Computed values

- tetragonal germanium dioxide, Si_Ge–Ga_Ge center, charge 0, spin 1/2, about Cs symmetry: PBEsol on HSE06 geometries net spin on all the Ga atoms 0.00 electrons, net spin on all the Ge atoms -0.03 electrons, net spin on all the O atoms 1.04 electrons, net spin on all the Si atoms -0.01 electrons
- HZO (No. 7), N_O–Ga_Hf center, polar orthorhombic phase, Hf and Zr in alternate (001) planes, charge +3, spin 1/2, on the O site with 1 Hf and 2 Zr at a mean 2.11 Å, about C1 symmetry: PBEsol on HSE06 geometries net spin on all the Ga atoms 0.03 electrons, net spin on all the Hf atoms 0.01 electrons, net spin on all the N atoms 0.48 electrons, net spin on all the O atoms 0.46 electrons, net spin on all the Zr atoms 0.03 electrons